Crystal & System & Theory & Remark & Result \\
\hline
the gas-phase addition Mo((CH3)3CN)2Cl2 + SiH4 → MoH(SiH3NC(CH3)3)((CH3)3CN)Cl2 & - & transition-state theory with Eckart tunneling on r2SCAN-D4//ωB97X-D3(BJ) & not checked against measurements; may be far slower at low pressure & log10 rate constant (cm3 molecule-1 s-1, 100 °C, high-P limit) -24.7; log10 rate constant (cm3 molecule-1 s-1, 200 °C, high-P limit) -22.5; log10 rate constant (cm3 molecule-1 s-1, 300 °C, high-P limit) -21.1; log10 rate constant (cm3 molecule-1 s-1, 400 °C, high-P limit) -20.0 \\
the gas-phase silylation Cu(dmap)2 + SiHCl3 → Cu(SiCl3)(dmap) + Hdmap & Hdmap: 1-dimethylamino-2-propanol, dmap: 1-dimethylamino-2-propoxide & transition-state theory with Eckart tunneling on ωB97M-V//ωB97X-D3(BJ) & not checked against measurements & log10 rate constant (cm3 molecule-1 s-1, 100 °C, high-P limit) -19.5; log10 rate constant (cm3 molecule-1 s-1, 200 °C, high-P limit) -18.8; log10 rate constant (cm3 molecule-1 s-1, 300 °C, high-P limit) -18.3; log10 rate constant (cm3 molecule-1 s-1, 400 °C, high-P limit) -18.0 \\
(EtCp)Rh(CO)2 + HCOOH gas-phase protolysis to Rh(HCOO)(CO)₂ + EtCpH & EtCpH: 1-ethylcyclopentadiene & transition-state theory with Eckart tunneling on PBE0-D3(BJ)//ωB97X-D3(BJ) & the same calculation in ωB97M-V missed its lab check on rates; part of the path wasn't followed, so the barrier may be higher & log10 rate constant (cm3 molecule-1 s-1, 100 °C, high-P limit) -26.7; log10 rate constant (cm3 molecule-1 s-1, 200 °C, high-P limit) -24.3; log10 rate constant (cm3 molecule-1 s-1, 300 °C, high-P limit) -22.7; log10 rate constant (cm3 molecule-1 s-1, 400 °C, high-P limit) -21.5 \\
homogeneous gas-phase protolytic reaction between TaCl₅ and HBr producing TaBrCl₄ and HCl & - & transition-state theory with Eckart tunneling on PW6B95-D3(BJ)//ωB97X-D3(BJ) & the same calculation in ωB97M-V missed its lab check on rates & log10 rate constant (cm3 molecule-1 s-1, 100 °C, high-P limit) -15.6; log10 rate constant (cm3 molecule-1 s-1, 200 °C, high-P limit) -15.1; log10 rate constant (cm3 molecule-1 s-1, 300 °C, high-P limit) -14.7; log10 rate constant (cm3 molecule-1 s-1, 400 °C, high-P limit) -14.4 \\
gas-phase protolysis Ni(CH2CHCH2)Cp + (CH3)3CNH2 → Ni((CH3)3CNH)Cp + CH3CHCH2 & - & transition-state theory with Eckart tunneling on ωB97M-V//ωB97X-D3(BJ) & this method missed its lab check on rates; needs a change of spin, so may be far slower & log10 of the high-pressure rate constant k∞ (cm³ molecule⁻¹ s⁻¹) on the triplet potential energy surface at T = 100 °C -26.8; log10 of the high-pressure rate constant k∞ (cm³ molecule⁻¹ s⁻¹) on the triplet potential energy surface at T = 200 °C -24.3; log10 of the high-pressure rate constant k∞ (cm³ molecule⁻¹ s⁻¹) on the triplet potential energy surface at T = 300 °C -22.7; log10 of the high-pressure rate constant k∞ (cm³ molecule⁻¹ s⁻¹) on the triplet potential energy surface at T = 400 °C -21.5 \\
gas-phase abstraction Rh(acac)(cod) + CH3 → Rh(cyclo[CH2CH2CHCHCH2CHCHCH])(acac) + CH4 & acac: acetylacetonate, cod: 1,5-cyclooctadiene & transition-state theory with Eckart tunneling on r2SCAN-D4//ωB97X-D3(BJ) & not checked against measurements & log10 rate constant (cm3 molecule-1 s-1, 100 °C, high-P limit) -14.9; log10 rate constant (cm3 molecule-1 s-1, 200 °C, high-P limit) -14.5; log10 rate constant (cm3 molecule-1 s-1, 300 °C, high-P limit) -14.3; log10 rate constant (cm3 molecule-1 s-1, 400 °C, high-P limit) -14.0 \\
the gas-phase protolysis Si(CH3)3(N(CH3)2) + CH3C(O)OH → Si(CH3)2(N(CH3)2)(OC(CH3)(O)) + CH4 & - & transition-state theory with Eckart tunneling on ωB97M-V//ωB97X-D3(BJ) & this method missed its lab check on rates & log10 rate constant (cm3 molecule-1 s-1, 100 °C, high-P limit) -37.2; log10 rate constant (cm3 molecule-1 s-1, 200 °C, high-P limit) -32.8; log10 rate constant (cm3 molecule-1 s-1, 300 °C, high-P limit) -29.9; log10 rate constant (cm3 molecule-1 s-1, 400 °C, high-P limit) -27.8 \\
the gas-phase oxidative addition RhCl(CO)2 + PH3 → RhH(PH2)Cl(CO)2 & - & transition-state theory with Eckart tunneling on ωB97M-V//ωB97X-D3(BJ) & this method missed its lab check on rates; overstated, as the saddle lies below the reactants; may be far slower at low pressure; the pair may be trapped as a complex & log10 rate constant (cm3 molecule-1 s-1, 100 °C, high-P limit) -9.5; log10 rate constant (cm3 molecule-1 s-1, 200 °C, high-P limit) -10.0; log10 rate constant (cm3 molecule-1 s-1, 300 °C, high-P limit) -10.5; log10 rate constant (cm3 molecule-1 s-1, 400 °C, high-P limit) -10.9 \\
gas-phase reaction Hf(MeCp)2(CH3)2 + Si(OH)(NH2)3 → Hf(OSi(NH2)3)(MeCp)2(CH3) + CH4 & second reactant: a molecular model of a silanol on nitride; surface modeled: silicon nitride & transition-state theory with Eckart tunneling on r2SCAN-D4//ωB97X-D3(BJ) & not checked against measurements & log10 rate constant (cm3 molecule-1 s-1, 100 °C, high-P limit) -18.2; log10 rate constant (cm3 molecule-1 s-1, 200 °C, high-P limit) -18.1; log10 rate constant (cm3 molecule-1 s-1, 300 °C, high-P limit) -18.1; log10 rate constant (cm3 molecule-1 s-1, 400 °C, high-P limit) -18.0 \\
gas-phase reaction between SiH₂Cl₂ and atomic Br yielding SiHCl₂ and HBr by abstraction & - & transition-state theory with Eckart tunneling on CCSD(T)//ωB97X-D3(BJ) & this method's rates of abstraction were about tenfold off measurements; its basis overbinds saddles with such heavy atoms, so the barrier is probably too low & log10 rate constant (cm3 molecule-1 s-1, 100 °C, high-P limit) -13.2; log10 rate constant (cm3 molecule-1 s-1, 200 °C, high-P limit) -12.6; log10 rate constant (cm3 molecule-1 s-1, 300 °C, high-P limit) -12.1; log10 rate constant (cm3 molecule-1 s-1, 400 °C, high-P limit) -11.8 \\
homogeneous gas-phase protolytic reaction between Co(CH₂CHCH₂)(CO)₃ and HI producing CoI(CO)₃ and CH₃CHCH₂ & - & transition-state theory with Eckart tunneling on PW6B95-D3(BJ)//ωB97X-D3(BJ) & the same calculation in ωB97M-V missed its lab check on rates; needs a change of spin, so may be far slower; a path in another spin may be far faster & log10 of the singlet-channel high-pressure limiting rate coefficient in cm³ molecule⁻¹ s⁻¹ at 100 °C -23.2; log10 of the singlet-channel high-pressure limiting rate coefficient in cm³ molecule⁻¹ s⁻¹ at 200 °C -21.2; log10 of the singlet-channel high-pressure limiting rate coefficient in cm³ molecule⁻¹ s⁻¹ at 300 °C -19.8; log10 of the singlet-channel high-pressure limiting rate coefficient in cm³ molecule⁻¹ s⁻¹ at 400 °C -18.8 \\
the gas-phase oxidative addition Mo(C6H6)(CO)2 + CH4 → MoH(C6H6)(CH3)(CO)2 & - & transition-state theory with Eckart tunneling on PW6B95-D3(BJ)//ωB97X-D3(BJ) & the same calculation in ωB97M-V missed its lab check on rates; part of the path wasn't followed, so the barrier may be higher; may be far slower at low pressure & log10 rate constant (cm3 molecule-1 s-1, 100 °C, high-P limit) -19.0; log10 rate constant (cm3 molecule-1 s-1, 200 °C, high-P limit) -17.7; log10 rate constant (cm3 molecule-1 s-1, 300 °C, high-P limit) -16.8; log10 rate constant (cm3 molecule-1 s-1, 400 °C, high-P limit) -16.1 \\
AlF₃ + GeH₃ → AlF₂ + GeH₃F (abstraction, gas phase) & - & transition-state theory with Eckart tunneling on r2SCAN-D4//ωB97X-D3(BJ) & in ωB97M-V at 300 °C it's limited by the products' separation, so only an upper bound & log10 rate constant (cm3 molecule-1 s-1, 100 °C, high-P limit) -24.5; log10 rate constant (cm3 molecule-1 s-1, 200 °C, high-P limit) -21.2; log10 rate constant (cm3 molecule-1 s-1, 300 °C, high-P limit) -19.0; log10 rate constant (cm3 molecule-1 s-1, 400 °C, high-P limit) -17.5 \\
vapor-phase conversion of ZnCl₂ and SiH₂I₂ into ZnClI and SiH₂ClI by exchange of ligands & - & transition-state theory with Eckart tunneling on r2SCAN-D4//ωB97X-D3(BJ) & not checked against measurements & log10 rate constant (cm3 molecule-1 s-1, 100 °C, high-P limit) -18.4; log10 rate constant (cm3 molecule-1 s-1, 200 °C, high-P limit) -17.5; log10 rate constant (cm3 molecule-1 s-1, 300 °C, high-P limit) -16.8; log10 rate constant (cm3 molecule-1 s-1, 400 °C, high-P limit) -16.4 \\
gas-phase chlorination of tungstenocene dihydride by BCl₃ to Cp2W(H)Cl, with BHCl₂ as coproduct & - & transition-state theory with Eckart tunneling on r2SCAN-D4//ωB97X-D3(BJ) & not checked against measurements & log10 rate constant (cm3 molecule-1 s-1, 100 °C, high-P limit) -22.3; log10 rate constant (cm3 molecule-1 s-1, 200 °C, high-P limit) -20.9; log10 rate constant (cm3 molecule-1 s-1, 300 °C, high-P limit) -19.9; log10 rate constant (cm3 molecule-1 s-1, 400 °C, high-P limit) -19.2 \\
gas-phase protolysis MoH2(EtCp)2 + HCOOH → MoH(EtCp)2(HCOO) + H2 & - & transition-state theory with Eckart tunneling on ωB97M-V//ωB97X-D3(BJ) & this method missed its lab check on rates & log10 rate constant (cm3 molecule-1 s-1, 100 °C, high-P limit) -33.8; log10 rate constant (cm3 molecule-1 s-1, 200 °C, high-P limit) -29.7; log10 rate constant (cm3 molecule-1 s-1, 300 °C, high-P limit) -27.0; log10 rate constant (cm3 molecule-1 s-1, 400 °C, high-P limit) -25.1 \\
the gas-phase ligand exchange Sb(N(CH3)2)3 + AlH3 → SbH(N(CH3)2)2 + AlH2(N(CH3)2) & - & transition-state theory with Eckart tunneling on PW6B95-D3(BJ)//ωB97X-D3(BJ) & not checked against measurements; in ωB97M-V at 300 °C it's limited by collisions, so only an upper bound; overstated, as the saddle lies below the reactants; the pair may be trapped as a complex & log10 rate constant (cm3 molecule-1 s-1, 100 °C, high-P limit) -9.4; log10 rate constant (cm3 molecule-1 s-1, 200 °C, high-P limit) -9.3; log10 rate constant (cm3 molecule-1 s-1, 300 °C, high-P limit) -9.3; log10 rate constant (cm3 molecule-1 s-1, 400 °C, high-P limit) -9.2 \\
homogeneous gas-phase protolytic reaction between AlH(CH₃)Cl and H₂ producing AlH₂Cl and CH₄ & - & transition-state theory with Eckart tunneling on r2SCAN-D4//ωB97X-D3(BJ) & the same calculation in ωB97M-V missed its lab check on rates & log10 rate constant (cm3 molecule-1 s-1, 100 °C, high-P limit) -26.5; log10 rate constant (cm3 molecule-1 s-1, 200 °C, high-P limit) -23.6; log10 rate constant (cm3 molecule-1 s-1, 300 °C, high-P limit) -21.6; log10 rate constant (cm3 molecule-1 s-1, 400 °C, high-P limit) -20.2 \\
gas-phase ligand exchange Cu(dmap)2 + Al(CH3)3 → Cu(dmap)(CH3) + Al(dmap)(CH3)2 & dmap: 1-dimethylamino-2-propoxide & transition-state theory with Eckart tunneling on r2SCAN-D4//ωB97X-D3(BJ) & not checked against measurements; overstated, as the saddle lies below the reactants; the pair may be trapped as a complex & log10 rate constant (cm3 molecule-1 s-1, 100 °C, high-P limit) -9.7; log10 rate constant (cm3 molecule-1 s-1, 200 °C, high-P limit) -10.7; log10 rate constant (cm3 molecule-1 s-1, 300 °C, high-P limit) -11.7; log10 rate constant (cm3 molecule-1 s-1, 400 °C, high-P limit) -12.3 \\
gas-phase ligand exchange Cu(P(CH3)3)(acac) + SiH3N(CH3)2 → Cu(N(CH3)2)(P(CH3)3) + SiH3OC(CH3)(CHC(CH3)(O)) & acac: acetylacetonate & transition-state theory with Eckart tunneling on PW6B95-D3(BJ)//ωB97X-D3(BJ) & not checked against measurements; in ωB97M-V at 300 °C it's limited by the products' separation, so only an upper bound & log10 rate constant (cm3 molecule-1 s-1, 100 °C, high-P limit) -25.9; log10 rate constant (cm3 molecule-1 s-1, 200 °C, high-P limit) -22.4; log10 rate constant (cm3 molecule-1 s-1, 300 °C, high-P limit) -20.1; log10 rate constant (cm3 molecule-1 s-1, 400 °C, high-P limit) -18.9 \\
the gas-phase silylation Ru(CH2CHCH2)2(cod) + SiH4 → Ru(CH2CHCH2)(SiH3)(cod) + CH3CHCH2 & cod: 1,5-cyclooctadiene & transition-state theory with Eckart tunneling on ωB97M-V//ωB97X-D3(BJ) & not checked against measurements; part of the path wasn't followed, so the barrier may be higher & log10 rate constant (cm3 molecule-1 s-1, 100 °C, high-P limit) -23.3; log10 rate constant (cm3 molecule-1 s-1, 200 °C, high-P limit) -21.1; log10 rate constant (cm3 molecule-1 s-1, 300 °C, high-P limit) -19.6; log10 rate constant (cm3 molecule-1 s-1, 400 °C, high-P limit) -18.6 \\
gas-phase ligand exchange Al(CH3CH(CH3)O)(CH3)2 + SiCl(CH3)3 → Al(CH3)2Cl + Si(CH3)3(OCH(CH3)2) & - & transition-state theory with Eckart tunneling on r2SCAN-D4//ωB97X-D3(BJ) & not checked against measurements; overstated, as the saddle lies below the reactants & log10 rate constant (cm3 molecule-1 s-1, 100 °C, high-P limit) -16.0; log10 rate constant (cm3 molecule-1 s-1, 200 °C, high-P limit) -16.2; log10 rate constant (cm3 molecule-1 s-1, 300 °C, high-P limit) -16.2; log10 rate constant (cm3 molecule-1 s-1, 400 °C, high-P limit) -16.3 \\
vapor-phase conversion of SiH₃Br and AlH₃ into SiH₄ and AlH₂Br by exchange of ligands & - & transition-state theory with Eckart tunneling on ωB97M-V//ωB97X-D3(BJ) & not checked against measurements; overstated, as the saddle lies below the reactants & log10 rate constant (cm3 molecule-1 s-1, 100 °C, high-P limit) -13.5; log10 rate constant (cm3 molecule-1 s-1, 200 °C, high-P limit) -13.3; log10 rate constant (cm3 molecule-1 s-1, 300 °C, high-P limit) -13.1; log10 rate constant (cm3 molecule-1 s-1, 400 °C, high-P limit) -13.0 \\
homogeneous gas-phase protolytic reaction between MoO₂Br₂ and CH₃CH₂OH producing MoO₂(CH₃CH₂O)Br and HBr & - & transition-state theory with Eckart tunneling on PW6B95-D3(BJ)//ωB97X-D3(BJ) & the same calculation in ωB97M-V missed its lab check on rates & log10 rate constant (cm3 molecule-1 s-1, 100 °C, high-P limit) -19.6; log10 rate constant (cm3 molecule-1 s-1, 200 °C, high-P limit) -18.7; log10 rate constant (cm3 molecule-1 s-1, 300 °C, high-P limit) -18.0; log10 rate constant (cm3 molecule-1 s-1, 400 °C, high-P limit) -17.5 \\